Computed values

formula  symmetry  theory  remark  bulk modulus [GPa]
Mg2LaZn3  P6/mmm, No. 191  DFT (PBEsol)  -  58
HfZr7Si4  Amm2  PET-MAD-S 1.6 (machine-learned potential)  -  111
Hg3Se2Te  Pmm2, No. 25  PET-OMat-S (machine-learned potential)  -  38
LaPtNiSi  R3m, No. 160  PET-OMat-S (machine-learned potential)  -  106
Ta5Ru  C2/m  DFT (PBEsol)  -  231
AgIn3Sb2Te2  P-4m2, No. 115  DFT (PBEsol)  -  43
Ti6InSb2  P-62m, No. 189  DFT (PBEsol)  -  120
Hf3C2F  P-3m1, No. 164  SevenNet-0 (machine-learned potential)  -  218
LaYCu2Ge2  P-3m1, No. 164  PET-MAD-S 1.6 (machine-learned potential)  -  80
Ba3InN3  P63/m  PET-OMat-S+D3(BJ) (machine-learned potential)  -  53
CsMg2Cd2P3  R-3m, No. 166  DFT (PBEsol)  -  44
ZnHfN2  R-3m, No. 166  PET-OMat-S (machine-learned potential)  -  163
CuIr3  Cmmm, No. 65  hybrid DFT (HSE06)  -  318
Be4Zn4S7Se  P3m1, No. 156  PET-OMat-S (machine-learned potential)  -  75
Ba3GeO5  P-43m, No. 215  DFT (PBEsol)  -  78
PtNiCu2  I4/mmm, No. 139  DFT (PBEsol)  -  213
GaSeS  Pmna, No. 53  DFT (PBEsol)  doubtful: it relaxed to a cell whose proportions differ from the given one's by over 8%  35
Cs3KTe2  P-4m2, No. 115  PET-OMAD-S (machine-learned potential)  -  11
Pb2Sb2O4BrCl  Amm2, No. 38  MACE-MPA-0 (machine-learned potential)  -  50
RbTlO2  R3m, No. 160  DFT (PBEsol)  -  78
EuY2O4I  P4/mmm, No. 123  DFT (PBEsol)  -  65
MgCdSi2Sb2P2  C2, No. 5  DFT (PBEsol)  -  59
ScPbIO6  P312  HISS  -  100
Mg2BeZnSe4  I-42m  DFT (PBEsol)  -  58
Cd5ZnSeS3Te2  Cm, No. 8  DFT (PBEsol)  -  53
NbCu  P63/mmc  DFT (LDA)  -  186
HfPt3Zr4N2  Fmmm, No. 69  MACE-MPA-0 (machine-learned potential)  doubtful: it relaxed to a cell whose proportions differ from the given one's by over 8%  152
Sc4Pt4BiSb3  P-43m, No. 215  DFT (r2SCAN)  -  120
CaAuRuSi2  I-4m2  hybrid DFT (HSE06)  -  131
Ti2Ni2Ga  Cmmm, No. 65  SevenNet-l3i5 (machine-learned potential)  doubtful: it relaxed to a cell whose proportions differ from the given one's by over 8%  146
Cs2AgSb  Cmcm  Hartree-Fock  -  11
TaVSi4  Cm  PET-MAD-S 1.6 (machine-learned potential)  doubtful: the cell is unstable against strain in DFT  131